Calculated properties

Compound  System  Method  Remark  O 1s binding energy shift in the initial-state approximation, relative to the O mean in the pristine film [eV]  Initial-state O 1s core-level binding energy shift relative to the same atom in the defect-free structure [eV]
low-density a-InGaZnO$_{4}$ (ρ = 5.53 g/cm³)  O atom (bonded to 2 In and 1 Ga; 3.36 Å from the defect) at an O vacancy holding two H (charge 0; as two H on metals; the missing O was bonded to 2 In and 2 Zn; nearest metals In at 2.0 Å, Zn at 2.2 Å, In at 2.3 Å, Zn at 2.5 Å and Zn at 3.5 Å)  DFT-r2SCAN  not checked against measurements; a learned potential made the glass; with the core hole its sign may differ  -0.05  0.01
amorphous mixed oxide of indium, gallium and zinc in the atomic proportions 2:1:2  O atom (bonded to 2 Ga and 1 Zn; 3.35 Å from the defect) at an O vacancy (charge +2; the missing O was bonded to 1 Ga and 3 Zn; nearest metals Ga at 1.8 Å, Zn at 2.0 Å, Zn at 2.2 Å, Zn at 2.7 Å and In at 3.6 Å)  DFT-r2SCAN  not checked against measurements; a learned potential made the glass; without the cell's charged background, about 0.2 eV higher per unit of positive charge; with the core hole its sign may differ  0.14  0.03